Computed values

[r2SCAN] InGa4P2As3 [R3m], at 2 GPa: average volume per atom = 22 Å³/atom
[optB88-vdW] Cd5Cu [#164]: average volume per atom = 21 Å³/atom
[PET-OMAD-S (machine-learned potential)] CuHg2AlSe3S [Cm]: average volume per atom = 24 Å³/atom
[r2SCAN] TiCuB [#164]: average volume per atom = 12 Å³/atom